Computed values

Q: What does r2SCAN+rVV10 give for the reaction Si-CH3 + HCl → Si-Cl + CH4 of one molecule with one Si-CH3 bond in organosilicate glass (SiCOH) with two methyl groups to three Si (modelled as Si27C18O45H54) (at one 1.84 Å bond picked as typical, with the attacked Si bonded to 3 O and 1 C, and the leaving C to 3 H and 1 Si at angles of 107°, 112° and 113° to the bond) (remark: not checked against measurements; the glass is a bond-switching model)?
A: The pre-reactive complex energy relative to the separated reactants (free molecule and empty glass) is -0.01 eV.

Q: What does PBE0-D3(BJ)//ωB97X-D3(BJ) give for the gas-phase dissociative electron attachment e⁻ + GaCl3(NCMe) → GaCl2(NCMe)⁻ (as loosely held pieces) + Cl (NCMe: acetonitrile) (remark: not checked against measurements)?
A: The thermochemical reaction threshold ΔE(0 K) is 1.43 eV.

Q: What does DFT-HSE06 give for a Si atom (bonded to 1 O at 1.66 Å and 3 Si at 2.35 to 2.38 Å; 0.9 Å into the Si from the interface) in a stack of SiO2 film on the Si(111) substrate in model 2 (remark: one small model of the interface)?
A: The ground-state IAO charge of Si is 0.58 e.

Task: estimate the HSE06 on r2SCAN geometries result for an O atom (bonded to 1 In and 2 Ga; 2.40 Å from the defect) at an O vacancy (charge 0; the missing O was bonded to 1 In and 2 Ga; nearest metals Ga at 1.5 Å, Ga at 1.5 Å, In at 2.3 Å, Ga at 2.7 Å and Ga at 3.5 Å) in amorphous In-Ga-Zn oxide (In:Ga:Zn = 2:3:1) (remark: such values missed their lab check; a learned potential made the glass).
Answer: C_Q(¹⁷O) 5.93 MHz

Q: What does LAK ΔSCF on r2SCAN geometries give for an O atom (of a hydroxyl; neighbours Ga at 1.84 Å (which has 4 O), In at 2.12 Å (5 O); H at 1.018 Å; 1.02 Å from the defect) at interstitial H (charge -1; as a hydroxyl; nearest metals Ga at 2.4 Å, Zn at 2.5 Å, In at 2.6 Å, Zn at 2.7 Å and Ga at 3.1 Å) in amorphous mixed oxide of indium, gallium and zinc in the atomic proportions 2:1:1 (remark: a learned potential made the glass; metals trap two of the electrons, and in HSE06 such forms are almost never as stable as charge +1; includes a lasting rearrangement of the glass; without the cell's charged background, about 0.2 eV higher per unit of positive charge)?
A: The O 1s core-level shift (CLS) from the mean O binding energy in the pristine film is 1.21 eV.

Task: estimate the DFT-HSE06 result for a H–vacancy defect pair (H_{i}–V_{C}) in 4H-carborundum (4H polytype, charge 0, spin 1/2, on the quasi-cubic site of C, about Cs symmetry, nucleus: Si with 1 H at 1.75 Å and 3 C at 1.87 to 1.90 Å, with the most spin) (remark: the isotropic part lacks core polarization).
Answer: A_iso(²⁹Si) -368 MHz and silicon-29 dipolar hyperfine coupling constant (A∥ − A_iso)/2 -45.1 MHz

Task: estimate the PBE0-D3(BJ) on r2SCAN+rVV10 geometries result for the reaction Si-O + NH3 → Si-NH2 + H-O of one molecule with one Si-O bond in amorphous Al2SiO5 (at one 1.61 Å bond picked as typical, with the attacked Si bonded to 4 O, and the leaving O to 1 Si and 1 Al at an angle of 150° to the bond) (remark: a learned potential made the glass; the highest of 2 saddles; the attacked bond doesn't fully break; a higher saddle may lie on the way).
Answer: calculated band gap E_g at Γ for the transition structure 6.21 eV

Task: estimate the PBE0-D3(BJ) result for the gas-phase reaction InF3(PH3) → InF3 + PH3.
Answer: d_reactant(In-P), leaving ligand 2.682 angstrom, Wiberg-Mayer bond order to the leaving group (total) 0.51, inverse compliance constant of the breaking bond 65 N/m, Bader charge of the leaving ligand in the reactant 0.22 e and non-ZPE-corrected dissociation energy to fragments in their unrelaxed geometries 114 kJ mol⁻¹

Task: estimate the LC-ωPBE-D3(BJ)/SMD//B3LYP-D4 result for the aqueous oxidation of the Ge-Ge bond of GeH2(GeH3)-GeH3 (a cluster model of germanium) by H2O2 with F⁻ (3 extra waters included explicitly, relative to the preassociated etchant at 1 M, single-step oxidation path) (remark: this method missed its lab check; ωB97M-V's barriers for Ge and SiGe are far above those from measured etch rates).
Answer: largest free energy barrier at 25 °C measured from the reactants or any preceding minimum 200.1 kJ mol⁻¹ and common logarithm of the transition-state theory (TST) rate per bond per second with 1 molar pre-associated etchant at 25 °C -22.3

Task: estimate the ωB97M-V//ωB97X-D3(BJ) result for gaseous Hf(MeCp)(NMe2) (name: (dimethylamido)(methylcyclopentadienyl)hafnium) (remark: not checked against measurements; spin-contaminated).
Answer: anion VDE 0.29 eV

Q: What does harmonic transition-state theory on rev-vdW-DF2 give for the surface reaction CH3CNC(ads) + O(ads) → CH2CNC(ads) + OH(ads) on Ru(10-15) (remark: this method missed its lab check on barriers)?
A: The common logarithm of the rate constant of the forward reaction in s⁻¹ per site, at 200 °C and unit coverages is -3.3, the common logarithm of the rate constant of the forward reaction in s⁻¹ per site, at 300 °C and unit coverages is -0.5, the common logarithm of the rate constant of the forward reaction in s⁻¹ per site, at 400 °C and unit coverages is 1.5 and the base-10 logarithm of the per-site reverse rate constant in s⁻¹ at 300 °C and unit coverages is 2.5.

Task: estimate the r2SCAN+rVV10//rev-vdW-DF2 result for the reaction cyclo[CH(CH3)CH2CH2CH2CH2]* → cyclo[C(CH3)CH2CH2CH2CH2]* + H* on Rh(211) (remark: the same calculation in rev-vdW-DF2 missed its lab check; the slab's lower magnetic state isn't used).
Answer: E_TS − E_IS, with the adsorbed reactant as initial state 0.31 eV and E_TS − E(gas-phase reactant) -0.78 eV

Task: estimate the DFT-HSE06 result for a Hf atom occupying an Y lattice site (HfY) in rhombohedral yttrium oxide fluoride (R-3m) (remark: a charge may not be stable; this method missed its lab check on levels).
Answer: zero-phonon line for hole capture in charge state 0 5.86 eV, reorganization energy for hole capture by the q = 0 defect 1.17 eV, average phonon energy ⟨ħω⟩ for hole trapping at a defect of charge 0 59 meV, lower-bound estimate of the Huang–Rhys parameter S for hole trapping in charge state 0 19.7, classical barrier ΔE_b for non-radiative hole capture in the 0 charge state 4.72 eV and free-to-bound emission peak (radiative hole capture, initial q = 0) 4.69 eV

Task: estimate the DFT-r2SCAN result for the Ge–vacancy pair (VSi–GeSi) in diamond cubic elemental silicon (Fd-3m) (μ_tot(q = 0) = 0 μB, μ_tot(q = -1) = 1 μB, q = -1 in a metastable atomic configuration) (remark: the spin is unsure; such values missed their lab check).
Answer: luminescence band width at 0 K for capture of a hole by the defect with charge -1 0.09 eV

Q: What does harmonic transition-state theory on RPBE//rev-vdW-DF2 give for SiH2F* → SiH2* + F* on Ni/Si-terminated NiSi(111)?
A: The log10 of the forward rate constant in s⁻¹ at 200 °C is 5.0, the log10 of the forward rate constant in s⁻¹ at 300 °C is 6.3, the log10 of the forward rate constant in s⁻¹ at 400 °C is 7.2 and the base-10 logarithm of the per-site reverse rate constant in s⁻¹ at 300 °C and unit coverages is 2.8.

Q: What does r2SCAN+rVV10//rev-vdW-DF2 give for CH3OH* on Ir(111) (remark: the same calculation in rev-vdW-DF2 missed its lab check on binding energies)?
A: The harmonic free energy of adsorption at 10 Pa and 200 °C is 0.32 eV, the harmonic free energy of adsorption at 10 Pa and 300 °C is 0.55 eV and the harmonic free energy of adsorption at 10 Pa and 400 °C is 0.79 eV.